{"formula": "CoCp2 adsorbed on bare Rh(111)", "case": "coverage 1.01 per nm², intact", "xc": "r2SCAN+rVV10", "remark": "partly dissociated, with a bond stretched by over 18%", "shortest bond length between an Co atom of the adsorbate and an Rh atom of the surface [angstrom]": 2.39, "largest change in d(Co–C) from the free to the adsorbed molecule [angstrom]": 2.544, "largest C-C bond length change upon adsorption [angstrom]": 0.083, "largest change in d(C–H) from the free to the adsorbed molecule [angstrom]": 0.045}